Simulation summary

compound & system & theory & remark & result \\
\hline
non-crystalline In-Ga oxide of metal composition In:Ga = 3:1 & In atom (bonded to 6 O; 2.76 Å from the defect) at an O vacancy holding two H (charge 0; as two H on metals; the missing O was bonded to 3 In; nearest metals In at 1.9 Å, In at 2.1 Å, In at 2.1 Å, In at 3.7 Å and In at 3.7 Å) & DFT-r2SCAN & not checked against measurements; a learned potential made the glass; with the core hole its sign may differ & In 1s binding energy shift in the initial-state approximation, relative to the In mean in the pristine film 0.09 eV; In 1s BE shift (initial state only, same atom, defective minus pristine) 0.11 eV \\
gaseous SiClBrI⁻ & singlet, anion of: bromochloroiodosilyl radical & ωB97X-D3(BJ) & - & Si-Cl internuclear distance 2.168 Å; Si-Br internuclear distance 2.358 Å; Si-I internuclear distance 2.590 Å; θ_Br-Si-Cl 97 degrees; θ_Br-Si-I 97 degrees; θ_Cl-Si-I 97 degrees \\
gaseous Si(iPr)4⁺ & doublet, cation of: tetraisopropylsilane & ωB97X-D3(BJ) & - & zero-point energy 10.280 eV \\
Ni at the coincidence interface of Cu(111) with Ru(0001) & one solute atom per 0.72 nm², matched at 13:12 surface cells, rotated by 16.1°, Ru strained by -2.7% and -2.7% & DFT-r2SCAN & not checked against measurements; an idealized interface, with no sites tried inside the Ru & segregation energy at the most stable site, relative to a substitutional site in bulk Cu (negative = favorable segregation) -0.04 eV \\
isolated neutral Mg–Sb diatomic system & ΔE = E_pair − ΣE_atom, lowest electronic state identified & scalar-relativistic r2SCAN & not checked against measurements; the basis may hold a barely bound electron too tightly & interaction energy at a separation of 0.4 Å 2201.4 eV \\
O-covered TiN(111) (1 ML O in the sites the next N layer would occupy), 1/3 of the O carrying H & reaction O-[C5H13O2Si]* + MoCl5 → O-MoCl4* + [C5H13O2Si]Cl at a full inhibitor layer of trimethoxy(propyl)silane (bound by Si(nPr)(OMe)3 + H* → SiC5H13O2* + CH4O; 1.8 per nm²), simulation cell cross-section 1.62 nm² & r2SCAN+rVV10 & not checked against measurements; the adsorbed precursor is ionized, so this holds only at about one per cell & activation energy Ea referenced to the adsorbed state 2.43 eV \\
rutile TiO2 with 2 Al_Ti and 1 V_O per 8-f.u. cell & lowest-energy configuration found, (001) film under -2% biaxial strain, space group Cm & r2SCAN+rVV10 & not checked against measurements & average length of the bonds to aluminum 1.860 Å; shortest nearest-neighbour bond length at Al sites 1.780 Å; Al-site ECoN 5.5; greatest distance of any Al atom from its ideal site 0.28 Å; average length of the bonds to titanium 1.918 Å; shortest nearest-neighbour bond length at Ti sites 1.758 Å \\
Mo(110) (clean surface) & reaction Mo(NtBu)2(NMe2)2 → Mo(NtBu)2(NMe2)* + NMe2* (Mo(NtBu)2(NMe2)2 = bis(tert-butylimido)bis(dimethylamido)molybdenum) at a full inhibitor layer of butylphosphonic acid (bound by BuPO3H2 → PC4H10O3* + ½ H2; 5.9 per nm²), 1.54 nm² supercell, gas pressure 10 Pa & transition-state theory on r2SCAN+rVV10 & not checked against measurements; a structure isn't fully relaxed; a surface atom is drawn up, over an unknown barrier; an inhibitor lifts off the surface, over an unknown barrier; from a constrained structure, not a true saddle; includes a rearrangement of the surface; its electronic state is in doubt; the final products' energy is unknown; the inhibitors move aside, over an unknown barrier; with estimated vibrations & common logarithm of the net per-site reaction rate in s⁻¹ at 150 °C, competition from other reactions ignored -58.7; common logarithm of the net per-site reaction rate in s⁻¹ at 250 °C, competition from other reactions ignored -48.9; common logarithm of the net per-site reaction rate in s⁻¹ at 350 °C, competition from other reactions ignored -42.2 \\
silicon-doped tetragonal-phase Hf0.5Zr0.5O2 (P42/nmc), doping level 6.25% of cation sites & in-plane cell vectors of the polar phase's (111) plane scaled by -3% biaxial strain, own orientation of lowest energy, one special quasi-random Hf15Zr15Si2O64 cell & HSE06 on r2SCAN+rVV10 geometries & the same calculation in r2SCAN+rVV10 missed its lab check; the monoclinic phase is strongly distorted; the tetragonal cell is distorted, and is tetragonal only on average & total energy minus that of the monoclinic film -29.5 meV per formula unit \\
atomic hydrogen overlayer on the rhodium (111) surface & cell cross-section 1.01 nm^2 & rev-vdW-DF2 & - & φ (coverage 1.0 nm⁻²) 5.44 eV; Δq_Bader per adsorbate (mean, negative for electron gain) at 1.0 nm⁻² -0.17 e; φ (coverage 4.0 nm⁻²) 5.47 eV; Δq_Bader per adsorbate (mean, negative for electron gain) at 4.0 nm⁻² -0.17 e; φ (coverage 6.0 nm⁻²) 5.48 eV; Δq_Bader per adsorbate (mean, negative for electron gain) at 6.0 nm⁻² -0.16 e \\
aqueous acid–base equilibrium [Ta(C6H4O2)(OH)3(H2O)] ⇌ H⁺ + [TaO(C6H4O2)(OH)2(H2O)]⁻ & ligand, in any protonation state: catecholate & ωB97M-V/SMD//B3LYP-D4 with 12 explicit outer waters & this method missed its lab check; the method's mean absolute error on like measurements is 1.6 log units & ionisation constant pKa at 25 °C 4.5; standard-state reaction Gibbs free energy (25 °C) 25.5 kJ/mol \\
an isolated pair of neutral Li and Ge atoms & lowest electronic state found, head-on collision, by centre-of-mass energy & scalar-relativistic ωB97M-V & not checked against measurements & internuclear separation at closest approach for E = 1000 eV 0.2718 Å; internuclear separation at closest approach for E = 3000 eV 0.1616 Å \\